CoRu₃As₈ in No. 10, 99Ru nuclear gamma resonance (NGR) spectrum
functional: r2SCAN
⟨δ⟩ relative to Ru metal: -0.41 mm/s

SrNi3Rh4O12 in Im-3
functional: r²SCAN+U
computed band gap in the semiconducting spin channel: 1.11 eV

CoIr in No. 187
functional: r2SCAN
bulk modulus B: 287 GPa

CaPtInSn in No. 38
functional: r2SCAN
5s orbital population per Sn atom (occupied states): 1.5
EF-referenced center of mass of the occupied Sn 5s partial DOS: -7.74 eV
5p orbital population per Sn atom (occupied states): 3.0
EF-referenced center of mass of the occupied Sn 5p partial DOS: -3.26 eV

AgInO(SO₄) in No. 15
functional: r2SCAN
Vzz(Ag): -12.3 ×10²¹ V/m²
EFG asymmetry (Ag): 0.32
Vzz(In): -32.7 ×10²¹ V/m²
EFG asymmetry (In): 0.16
magnitude of CQ(In): 611 MHz
highest pure quadrupole resonance frequency of indium: 102 MHz

Ca₂InGaTe₅ in No. 36
functional: r²SCAN+rVV10
V/N: 30.7 Å³/atom

V₄PdPt₅ in No. 123
functional: r2SCAN
bulk modulus B: 220 GPa

YCo4Sn12 in Im-3
functional: r2SCAN
average volume of yttrium atoms by Bader partitioning: 18.3 Å3
average volume of cobalt atoms by Bader partitioning: 15.2 Å3
average volume of tin atoms by Bader partitioning: 25.5 Å3